First-principles data

r2SCAN+rVV10 run on HfNp3Rb4S8 (#166) finished: volume = 27 Å³/atom
r2SCAN+rVV10 run on BaBi2InZn (#12) finished: volume = 33 Å³/atom